Computed values

amorphous-phase SrTiO3, reaction Ti-O + H2O → Ti-OH + H-O of one molecule with one Ti-O bond, at one 1.96 Å bond picked for a low product, with the attacked Ti bonded to 5 O, and the leaving O to 2 Ti and 1 Sr at angles of 103° and 121° to the bond; r2SCAN+rVV10 (remark: this method missed its lab check on reaction energies; a learned potential made the glass; other bonds change too; the search is unsure in glasses with a metal; the attacked bond doesn't fully break); ΔGr (T = 25 °C, pi = 1 bar for every gas): -0.83 eV; ΔGr (T = 400 °C, pi = 1 bar for every gas): -0.18 eV; ΔGr (T = 900 °C, pi = 1 bar for every gas): 0.65 eV
lone Cu adatom on an Mo-doped Cu(100) surface (1/4 of top-layer sites substituted); RPBE (remark: not checked against measurements; the added element's arrangement is assumed); lowest hopping diffusion barrier: 0.421 eV; E_exch, barrier for swapping with a top-layer atom: 0.695 eV
interstitial oxygen in amorphous indium zinc oxide (In:Zn = 2:1), at a site where it rests at charge 0 as a peroxide ion, with O bonded to Zn at 1.96 Å, In at 2.20 Å, In at 2.56 Å, and O bonded to Zn at 2.03 Å, In at 2.23 Å; HSE06 (remark: a learned potential made the glass; not checked against measurements, and a related check on crystals missed; the RPA puts such levels lower in energy; one site in one model); transition level (0/2-) below Ec: 0.41 eV
OSG network (SiCOH) of composition Si32C16O48H32 whose bridging units are 25% CH2, one N2 molecule, at one cell's bottleneck, in a ring of 12 Si, 3 C and 9 O atoms, centred 1.72 Å from the nearest atom of the undisturbed glass, closest contact N to H 2.23 Å; r2SCAN+rVV10 (remark: not checked against measurements; the glass is a bond-switching model); overall permeation barrier along the optimal minimum-energy path (MEP) through the glass, referenced to the isolated gas species: 0.21 eV; Ea for diffusion (highest transition state on the easiest route through the glass vs. the most stable site): 0.45 eV; ZPE correction to the activation energy of permeation: 0.03 eV
InGaZnO4 with an amorphous structure, O atom (of a hydroxyl; neighbours In at 2.13 Å (which has 5 O), In at 2.19 Å (6 O); H at 0.979 Å; 0.98 Å from the defect) at interstitial H (charge +1; as a hydroxyl; nearest metals Zn at 2.3 Å, In at 2.5 Å, In at 2.6 Å, Ga at 2.8 Å and Zn at 3.0 Å); r²SCAN (remark: such values missed their lab check; a learned potential made the glass; the sign means little, as η is near 1); ¹⁷O NMR quadrupolar coupling parameter C_Q: 6.06 MHz; ηQ: 0.97
bare bixbyite-type Y2O3(111), reaction YCl3* + PMe3(g) → YCl3(PMe3)* at a top Y atom (originally bonded to 5 O), 1.94 nm² cell; RPBE//r2SCAN+rVV10 (remark: not checked against measurements; a state may be metastable); reaction energy of the ligand's uptake: -0.31 eV
clean monoclinic ZrO2(-111) surface after O-to-S exchange at 5.3 sites per nm², 1.33 nm² cell; r2SCAN+rVV10; Ev of the slab's upper half relative to E_vac: -6.69 eV; lowest unoccupied eigenvalue of the upper half of the slab, aligned to the vacuum level: -4.23 eV
zinc-blende GeSi (F-43m), N on Ge's site, ordered model, neutral, 1 unpaired electron, N relaxed off the site; r²SCAN; on-site force constant of N along the softest direction: 5.0 eV/Å²; on-site force constant of N along the intermediate principal axis: 17.4 eV/Å²; on-site spring constant k_max of nitrogen in the direction of greatest stiffness: 17.4 eV/Å²
clean Ge(001)-2×1, reaction SiHCl3(g) → SiCl3* + H* (dissociative adsorption) at neighbouring atoms of two dimers in one row (bare Ge and bare Ge), 2.56 nm² cell; RPBE//r2SCAN+rVV10 (remark: not checked against measurements); ΔE_ads before reaction (negative if bound): 0.25 eV; reaction energy ΔE, separated reactants → product: -0.58 eV
substitutional nitrogen impurity (N_O) in amorphous In-Ga-Zn-O of composition In:Ga:Zn = 2:2:1, at an O site originally bonded to Ga at 1.83 Å, Ga at 1.99 Å, In at 2.14 Å; HSE06 (remark: a learned potential made the glass; not checked against measurements, and a related check on crystals missed; the RPA puts such levels lower in energy; one site in one model); transition level (+/-) below Ec: 0.93 eV
fluorinated β-Ga2O3(010), with 11.6 F per nm², reaction Ga(TMEDA)* + 3 F* → Ga vacancy + GaF3(TMEDA)(g) (TMEDA = tetramethylethylenediamine) at a top Ga atom (originally bonded to 3 F and 2 O), 1.37 nm² cell; ωB97M-V//r2SCAN+rVV10 (remark: not checked against measurements; the surface is metastable, as it has a lower form); desorption energy of the volatile etch product: 5.52 eV
amorphous HfO2 with 6.7 OH/nm², reaction Hf(NEtMe)4 → HfC12H32N4(H)* (in which the surface's O-H bond parts, with what it took from the surface in brackets; Hf(NEtMe)4 = tetrakis(ethylmethylamido)hafnium) at a full inhibitor layer of bis(dimethylamino)dimethylsilane (bound by SiMe2(NMe2)2 + H* → SiC4H12N* + C2H7N; 1.7 per nm²), 1.19 nm² cell, gas at 10 Pa; transition-state theory on optB88-vdW//r2SCAN+rVV10 (remark: not checked against measurements; a product has no bond to the surface, and might desorb; one patch of a glass that a learned potential made; with estimated vibrations); log10(k_−1/s⁻¹) for the reverse step at 250 °C: 11.9
Cu in place of one Si atom 1.4 Å below the Si-terminated MnP-type RhSi(011) surface, axes b < a < c; BEEF-vdW on rescaled rev-vdW-DF2 geometries (remark: the same calculation in rev-vdW-DF2 missed its lab check on pure metals); substitutional energy of Cu at the Si site (μ_Cu and μ_Si from the pure solids): 2.24 eV; seg. energy (ref. like site at depth 4.2 Å, negative favors this site): -0.08 eV
uncovered (111) face of rhodium, C atom (bonded to 3 F and C; C-F 1.34 to 1.35 Å, C-C 1.51 Å) of intact adsorbed hexafluoroacetylacetone (enol), coverage 1.01 per nm²; r2SCAN ΔSCF on r2SCAN+rVV10 geometries (remark: its lab check passed, but had no case like this); EB(C 1s) (EF = 0, calibrated to one experimental line): 291.60 eV
polar Pca2₁ HfO2 with cation-site fractions of 6.25% Y and 6.25% Ta, (001) film at +2% biaxial strain, one quasi-random Hf28Y2Ta2O64 cell; r2SCAN+rVV10; effective CN of O: 3.3; average bond length of O: 2.140 angstrom
α-cristobalite SiO2(101) surface with 4.9 single silanol groups per nm², band of the bend of OH bonded to Si (mixed with the motion of the slab's own bonds; the higher in wavenumber of 2 such; 3 modes per cell) at the reacting site before the step Mo(CO)6 → Mo(CO)5* + CO, 1.6 nm² cell; r2SCAN+rVV10 (remark: such values missed their lab check in r2SCAN+rVV10); ω_harm (lowest mode of the band): 946 cm⁻¹; max. harmonic freq. in the band: 981 cm⁻¹; harmonic frequency ω seen with the IR field perpendicular to the surface plane: 951 cm⁻¹; harmonic IR band position for light polarized parallel to the surface: 970 cm⁻¹